cubic Ni3Sb (space group Pm-3n) / r2SCAN-L / density of states N(E) averaged over approximately EF ± 0.4 eV 1.165 states/eV per atom
orthorhombic NbCoAs (space group Pnma), neutral Co_Nb, supercell size: 24 atoms / DFT-r2SCAN / density of states N(E) averaged over approximately EF ± 0.4 eV 0.522 states/eV per atom / spin polarization ratio near the Fermi energy 0.87 % / total spin moment per cell 7.444 μ_B / largest local magnetic moment (spin contribution) 1.727 μ_B
Ca3Pt2Ga9 (space group C2/m), neutral Ca-on-Pt antisite, 28-atom cell / optPBE-vdW / density of states N(E) averaged over approximately EF ± 0.4 eV 0.288 states/eV per atom
Ta3AlC2 (space group P63/mmc), Mo substituting for Ta (3-fold site), 1 in 24 / r2SCAN+SOC / density of states N(E) averaged over approximately EF ± 0.4 eV 0.201 states/eV per atom
trigonal NbWSe3Te (space group P3m1) / DFT-HSE06 / density of states N(E) averaged over approximately EF ± 0.4 eV 0.404 states/eV per atom
tetragonal TiNbAl2 (space group P4/mmm) / MS0 / density of states N(E) averaged over approximately EF ± 0.4 eV 0.570 states/eV per atom
HfFe5B2 (space group Immm), Ni substituting for Fe (9-fold site), 1 in 15 / DFT-PBEsol / density of states N(E) averaged over approximately EF ± 0.4 eV 0.735 states/eV per atom / spin polarization ratio near the Fermi energy -24.78 % / total spin moment per cell 24.18 μ_B / largest local magnetic moment (spin contribution) 1.807 μ_B
monoclinic Ca3Al2Si2 (space group C2/m), Zn_Al, substituted fraction x = 1/10 / r2SCAN+D3(BJ)-ATM / density of states N(E) averaged over approximately EF ± 0.4 eV 0.271 states/eV per atom
Ni2AuCuPb4 (space group P2/m) / SOGGA / density of states N(E) averaged over approximately EF ± 0.4 eV 0.554 states/eV per atom
monoclinic Ti4Nb4Si5Ge3 (space group Pm), neutral Vac_Nb (next to 2 Ge, 2 Nb, 6 Si and 2 Ti), supercell size: 32 atoms / r2SCAN+SOC / density of states N(E) averaged over approximately EF ± 0.4 eV 0.557 states/eV per atom
tetragonal VRh2Ga (space group P4/mmm), Cu_Rh, substituted fraction x = 1/16 / DFT-PBEsol / density of states N(E) averaged over approximately EF ± 0.4 eV 0.645 states/eV per atom
tetragonal TaCo2Ni (space group P4/mmm), neutral Vac_Ni, supercell size: 32 atoms / DFT-PBEsol / density of states N(E) averaged over approximately EF ± 0.4 eV 0.782 states/eV per atom / spin polarization ratio near the Fermi energy -30.81 % / total spin moment per cell 5.507 μ_B / largest local magnetic moment (spin contribution) 0.385 μ_B
monoclinic Hf2Zr2S7Te (space group Pm), Cl_S (site 3 of 7), substituted fraction x = 1/14 / r2SCAN+D3(BJ) / density of states N(E) averaged over approximately EF ± 0.4 eV 0.270 states/eV per atom
orthorhombic MgSc3Au2 (space group Pmc2_1) / DFT-HSE06 / density of states N(E) averaged over approximately EF ± 0.4 eV 0.445 states/eV per atom
hexagonal Ti6PtSn2 (space group P-62m), Cd_Sn, substituted fraction x = 1/6 / DFT-HSE06 / density of states N(E) averaged over approximately EF ± 0.4 eV 0.676 states/eV per atom
Fe5Al8 (space group I-43m) / DFT (LDA) / density of states N(E) averaged over approximately EF ± 0.4 eV 0.589 states/eV per atom / spin polarization ratio near the Fermi energy -51.97 % / largest local magnetic moment (spin contribution) 1.696 μ_B